Calculated properties

At the DFT (LDA) level, a sheet of ScGeBiTe4 [R3m] (1 layer) shows a formation energy of -0.5 eV per atom.
At the DFT (r2SCAN) level, the (101) face of CoTa<sub>2</sub> [I4/mcm] (7.7 Å film) shows a work function of 4.3 eV.
At the DFT (r2SCAN) level, ordered MnSb<sub>0.75</sub>As<sub>0.25</sub> [P-6m2] (remark: doubtful: it includes the strain energy of another functional's geometry) shows an energy of mixing from MnSb and MnAs in the P63/mmc structure of 27.21 meV/atom.
According to DFT (PBE), ZnGeO<sub>3</sub> [C2/m] has a volume of 12 Å³ per atom.
At the DFT (LDA) level, the (11-20) face of Al<sub>5</sub>PAs<sub>3</sub>Sb [R3m] (6.1 Å film) shows an electron affinity of 5.0 eV.
At the DFT (LDA) level, a neutral manganese-site vacancy (V<sub>Mn</sub>) in beta-MnO<sub>2</sub> (24-atom cell, Mn-rich) (remark: doubtful: it includes the strain energy of another functional's geometry) shows a formation energy of 7.2 eV.
At the PET-MAD-S 1.6 (machine-learned potential) level, ZrCaTe<sub>3</sub> [Pnma] shows a bulk modulus of 44 GPa.
According to DFT (PBE), Ti3GeO8 [Immm] has a mean electronic relative permittivity of 7.047 and a long-wavelength refractive index (mean over directions) of 2.655.